First-principles data

formula; symmetry; case; functional; remark; result
WSiC2; Pmc2_1, No. 26; -; SevenNet-0 (machine-learned potential); without LO-TO splitting; maximum zone-center phonon frequency (no LO-TO splitting) 741 cm⁻¹
ScZn2GaAl; Imm2; -; PBEsol; -; wavenumber of the lowest-lying optical phonon at the Brillouin zone centre (negative if imaginary) 97.01 cm⁻¹
AlAu; P2_13, No. 198; -; PBEsol; -; electronic density of states near the Fermi level (within about 0.2 eV) 0.191 states/eV per atom
AlIn5P6; P3m1, No. 156; constrained to the In5AlAs6 lattice; HSE06; -; calculated energy band gap 1.1 eV
AgCuZnGeTe4; I-4; -1.5% biaxial strain in the (001) plane; r2SCAN; -; lattice strain Δd/d0 of the (001) planes 1.828 %
InZnTiNb; P4mm, No. 99; -; PET-OMat-S (machine-learned potential); without LO-TO splitting; maximum zone-center phonon frequency (no LO-TO splitting) 236 cm⁻¹
Tl2ZnSe4; I-4, No. 82; constrained to the ZnIn2Se4 lattice; r2SCAN; -; calculated energy band gap 0.6 eV
Mo3Nb2N5; P-6m2, No. 187; constrained to the W2Mo3N5 lattice; HSE12s; -; electronic density of states near the Fermi level (within about 0.2 eV) 0.314 states/eV per atom
Zn2Cd4SeS3Te2; C2, No. 5; -; HSE06; -; calculated energy band gap 1.4 eV
Sn2HfO6; Cm, No. 8; -; r2SCAN; -; "ρ_calc 7.243 g cm⁻³; ⟨dNN⟩ 2.054 Å; length of lattice vector a 14.97 Å; cell length b 3.205 Å; unit-cell parameter c 4.900 Å; conventional unit cell angle β 93.09 degrees"
Ga3P2As; P3m1, No. 156; constrained to the Al3P2As lattice; HSE12; -; calculated direct gap Eg,dir 2.415 eV
SnTaBa2O6; P4/mmm, No. 123; -; rSCAN; doubtful: it includes the strain energy of another functional's geometry; ΔEf -2.8 eV atom⁻¹